* CaPtLi2 (P4/mmm): optPBE-vdW DOS within ~0.2 eV of EF 0.323 states/eV per atom, arithmetic mean of the Voigt and Reuss shear moduli 20.23 GPa, isotropic Young's modulus in the Voigt–Reuss–Hill (VRH) scheme 51.60 GPa, C11 75.02 GPa, C12 49.67 GPa, C13 16.86 GPa
* rhombohedral ordered Si0.5Ge0.25Sn0.25 (R3m, No. 160), pressurized to 2 GPa: WC DOS within ~0.2 eV of EF 0.093 states/eV per atom
* PdIn2 (Fm-3m): HSE DOS within ~0.2 eV of EF 0.320 states/eV per atom, Fermi velocity averaged over the Fermi surface 13.90 10⁵ m/s
* trigonal ordered Si0.5Sn0.5 (P3m1, No. 156), (10-10) biaxial strain, ε = +1.2%: r²SCAN DOS within ~0.2 eV of EF 0.143 states/eV per atom, direction-averaged ωp 1.567 eV, ρ × λ (directional average) 110.6 10⁻¹⁶ Ω m², strain energy 2.658 meV/atom, mean biaxial stress (tension positive) 1.312 GPa
* hexagonal YCu2Si (P6_3/mmc, No. 194): OFR2 DOS within ~0.2 eV of EF 0.493 states/eV per atom
* tetragonal RuNi4Al5 (P4/mmm, No. 123): HSE12 DOS within ~0.2 eV of EF 0.274 states/eV per atom
* SrAl (I4/mmm): r2SCAN+rVV10 DOS within ~0.2 eV of EF 0.643 states/eV per atom
* cubic Pt2AgSn (Fm-3m, No. 225): r2SCAN-L DOS within ~0.2 eV of EF 0.407 states/eV per atom, Fermi velocity averaged over the Fermi surface 9.191 10⁵ m/s
* In4GaAsBi4 (Imm2): r²SCAN DOS within ~0.2 eV of EF 0.054 states/eV per atom
* Co3Al2Ge2 (Immm), -1% biaxial strain in the (100) plane: HSE DOS within ~0.2 eV of EF 0.282 states/eV per atom, strain energy 2.463 meV/atom, mean biaxial stress (tension positive) -3.128 GPa
* hexagonal TaNi5 (P-62m, No. 189), -3% [0001] uniaxial strain: WC (remark: doubtful: the average over energy may be far from the value at the Fermi level itself, and can even change the other way) DOS within ~0.2 eV of EF 0.739 states/eV per atom
* SrGa6 (P4/mmm): r2SCAN+SOC DOS within ~0.2 eV of EF 0.315 states/eV per atom
* TiWCu2Ge4 (P4mm): AM05 DOS within ~0.2 eV of EF 0.327 states/eV per atom
* cubic MgYZn2 (Fm-3m, No. 225): SCAN DOS within ~0.2 eV of EF 0.327 states/eV per atom, Fermi velocity averaged over the Fermi surface 8.253 10⁵ m/s
* cubic Zn4Si (Im-3m, No. 229), cell parameters taken from Au4Si: r2SCAN+SOC DOS within ~0.2 eV of EF 0.312 states/eV per atom
* Ta2GaB (P63/mmc): SCAN DOS within ~0.2 eV of EF 0.202 states/eV per atom